First-principles data

We ran PBEsol on HSE06 geometries on Al on B's site next to Al on B's site in h-BN (P63/mmc) (at the measured lattice, charge +1, spin 1/2, about C2 symmetry, nucleus: B with 3 N at 1.41 to 1.43 Å, 1.41 Å from the atom with the most spin) and found that its a_iso(¹¹B) is -15.2 MHz, its ¹¹B anisotropic hyperfine constant b (A∥ = a + 2b) is 2.49 MHz, its nuclear quadrupole coupling constant of ¹¹B is 3.62 MHz and its ∫(ρ↑ − ρ↓) dV over the atom's Voronoi cell is 0.004 electrons.